* Ta5Si3N (space group P63/mcm), dilute Mo solute: DFT-r2SCAN Mo solution energy E_sol -0.51 eV, enthalpy of solution of Mo at saturation 0.02 eV, lattice volume change per dissolved molybdenum atom -2.3 Å³
* Co7Pt (space group Fm-3m), dilute Mo solute: DFT-r2SCAN Mo solution energy E_sol 0.90 eV, enthalpy of solution of Mo at saturation 1.13 eV, lattice volume change per dissolved molybdenum atom 3.5 Å³
* Ta5Ru6Rh (space group Immm), dilute Mo solute: DFT-r2SCAN Mo solution energy E_sol -0.31 eV, enthalpy of solution of Mo at saturation -0.03 eV, lattice volume change per dissolved molybdenum atom 1.6 Å³
* TiTa3C4 (space group Pm-3m), dilute Mo solute: DFT-r2SCAN Mo solution energy E_sol 0.22 eV, enthalpy of solution of Mo at saturation 0.54 eV, lattice volume change per dissolved molybdenum atom 0.2 Å³